DFT results

Within r2SCAN ΔSCF on r2SCAN+rVV10 geometries, a Mn atom (in C7H9Mn; bonded to 5 C, and to 2 O of the surface) of the adsorbed product of the step O-H* + Mn(EtCp)2 → O-Mn(EtCp)* + EtCpH on α-cristobalite SiO2(101) with 4.9 Q³ silanols/nm² (at a coverage of 0.61/nm²) (remark: not checked against measurements; the free molecule's spin state is unsure; the product may have lower forms; about the mean of a spin-split line; less sure for a transition metal in a compound) is found to have an initial-state part of the Mn 2p3/2 shift (relative to Mn bonded to 8 C in gaseous Mn(MeCp)(CO)3) of -0.94 eV.